Crystal; Method; Remark; Result
Re/AlSb(001); DFT-r2SCAN; -; interfacial energy 1.40 J m⁻²
HfSiO4–Sc3Pt interface; r2SCAN with HSE06 band edges; "a learned potential made the glass; doubtful"; Schottky barrier to the valence band 5.058 eV
Cd0.875Zn0.125Se/Cd0.5Zn0.5Se interface, pseudomorphic on InP(001); HSE06 + spin-orbit coupling; -; "CBO (Cd0.5Zn0.5Se relative to Cd0.875Zn0.125Se) 0.272 eV; VBO (Cd0.875Zn0.125Se relative to Cd0.5Zn0.5Se) 0.077 eV; calculated bandgap of Cd0.875Zn0.125Se 1.401 eV; calculated bandgap of Cd0.5Zn0.5Se 1.751 eV"
tetragonal AgGaSe2(103)/tetragonal CuGaTe2(103) junction; r2SCAN+rVV10; not checked against measurements; "VBO (AgGaSe2 relative to CuGaTe2) -0.80 eV; CBO (AgGaSe2 relative to CuGaTe2) -0.60 eV"
Ga0.0625Al0.9375As/Al0.25In0.75P interface, pseudomorphic on AlAs(110); HSE06 + spin-orbit coupling; -; "CBO (Al0.25In0.75P relative to Ga0.0625Al0.9375As) 0.047 eV; VBO (Ga0.0625Al0.9375As relative to Al0.25In0.75P) -0.044 eV; calculated bandgap of Ga0.0625Al0.9375As 1.989 eV; calculated bandgap of Al0.25In0.75P 1.993 eV"
tetragonal Y2BiO2(101)/tetragonal CuBSe2(110); r2SCAN+rVV10; -; "shortest distance across the interface 2.10 Å; interface dipole potential step ΔV -2.11 eV"
CoAl(110) deposited on ZrO2-terminated BaZrO3(001); r2SCAN+rVV10 with HSE06 band edges; -; Schottky barrier to the conduction band 1.72 eV
Pt7Cu/Ge(111); DFT-r2SCAN; -; interfacial energy -1.25 J m⁻²
Pb(001) deposited on TaSi2(11−21); r2SCAN+rVV10; -; "work of separation W_sep 1.40 J m⁻²; metal–substrate work of adhesion Wa (not exceeding 2σ_metal) 0.93 J m⁻²; wetting angle 0 degrees; interfacial distance 2.33 Å"
rhombohedral As(0001)/orthorhombic CuSe2(010); r2SCAN+rVV10; -; "work of separation W_sep 0.36 J m⁻²; shortest distance across the interface 3.13 Å; contact potential difference Φ(As) − Φ(CuSe2) -0.68 eV"
LaSi/Si(110); DFT-r2SCAN; -; interfacial energy 0.53 J m⁻²
LaSi/Si(001), with segregated Ga; DFT-r2SCAN; -; interfacial energy 0.48 J m⁻²
HfO2(011) [Pbca]/hexagonal WN(0001); r2SCAN+rVV10; this method missed its lab check; out-of-plane static εr of the film 20.0
hexagonal BN(0001)/trigonal SnSe2(0001) junction; r2SCAN+rVV10 with HSE06 band edges; -; "VBO (BN relative to SnSe2) -0.45 eV; CBO (BN relative to SnSe2) 3.80 eV"
hexagonal MnSb(10-10)/cubic HfRu(110); r2SCAN+rVV10; -; "work of separation W_sep 2.41 J m⁻²; shortest distance across the interface 2.58 Å; contact potential difference Φ(MnSb) − Φ(HfRu) 0.27 eV"
Ti5Si3/H-terminated diamond(111); r2SCAN with HSE06 band edges; this method failed its lab check; "Schottky barrier to the conduction band 4.77 eV; Schottky barrier to the valence band 0.52 eV"
P42/n Hf3Ge(100) on P42/nmc HfO2(100); r2SCAN+rVV10 with HSE06 band edges; this method failed a lab check: a barrier's change between two metals on one substrate; "Schottky barrier to the conduction band 1.22 eV; Schottky barrier to the valence band 5.09 eV"
cubic K2Te(111)/orthorhombic Ca2Si(100) junction; r2SCAN+rVV10 with HSE06 band edges; -; "VBO (K2Te relative to Ca2Si) -2.47 eV; CBO (K2Te relative to Ca2Si) -0.37 eV"
PtGe/diamond(111); r2SCAN with HSE06 band edges; this method failed its lab check; "Schottky barrier to the conduction band 4.51 eV; Schottky barrier to the valence band 0.78 eV"
Pb(001) on ZrSiO4(101) (zircon structure); r2SCAN+rVV10; -; interfacial distance 2.63 Å
tetragonal Cu2HgGeS4(110)/rhombohedral GeSb2Te4(0001); r2SCAN+rVV10; -; "work of separation W_sep 0.34 J m⁻²; shortest distance across the interface 2.52 Å; interface dipole potential step ΔV 0.76 eV"
P63/mmc MgMoN2(0001) on Fm-3m RbBr(100); r2SCAN+rVV10 with HSE06 band edges; -; "VBO (MgMoN2 relative to RbBr) 5.63 eV; CBO (MgMoN2 relative to RbBr) 1.55 eV"
cubic YNi2(110)/monoclinic As2Te3(001); r2SCAN+rVV10; this method failed a lab check: work of separation; work of separation W_sep 2.75 J m⁻²
Pnma Mg2SiO4(101) on Pnma CaH2(001); r2SCAN+rVV10 with HSE06 band edges; -; "VBO (Mg2SiO4 relative to CaH2) -1.57 eV; CBO (Mg2SiO4 relative to CaH2) 1.08 eV"
orthorhombic MoO3(100)/tetragonal ZnSiAs2(110); r2SCAN+rVV10; -; "work of separation W_sep 0.60 J m⁻²; shortest distance across the interface 1.68 Å; interface dipole potential step ΔV 1.14 eV"
Immm LiC(112) on Immm Sr2PdO3(001); r2SCAN+rVV10 with HSE06 band edges; -; "VBO (LiC relative to Sr2PdO3) -1.80 eV; CBO (LiC relative to Sr2PdO3) 0.82 eV"
Pca21 ZrO2(100) on Fm-3m Ni(100); r2SCAN+rVV10; "an idealized interface; this method failed its lab check"; "relaxed-ion inverse interface capacitance 1.2 m²/F; excess equivalent oxide thickness Δteq with ions relaxed in the field 0.4 Å"
Imm2 SrSi6N8(100) on P41212 TeO2(101); r2SCAN+rVV10 with HSE06 band edges; -; "VBO (SrSi6N8 relative to TeO2) 1.31 eV; CBO (SrSi6N8 relative to TeO2) 1.62 eV"
cubic TiN(100)/tetragonal TaO2(100); r2SCAN+rVV10; -; "shortest distance across the interface 1.92 Å; contact potential difference Φ(TiN) − Φ(TaO2) -1.50 eV"
Si covered by Mg0.8Ga0.2O1.1; DFT-r2SCAN; "a learned potential made the glass; this method failed its lab check"; "dielectric film density 3.383 g/cm³; insulator's high-frequency relative permittivity ε∞ 2.985"
Be(0001) on MgF2(101) (rutile structure); r2SCAN+rVV10; this method failed a lab check: a work of adhesion's change between two substrates; "work of separation W_sep 0.34 J m⁻²; metal–substrate work of adhesion Wa (not exceeding 2σ_metal) 0.34 J m⁻²; wetting angle 146 degrees"
tetragonal Rb2HgO2(001)/tetragonal HfO2(001); r2SCAN+rVV10; -; "work of separation W_sep 0.22 J m⁻²; shortest distance across the interface 3.01 Å; interface dipole potential step ΔV -0.82 eV"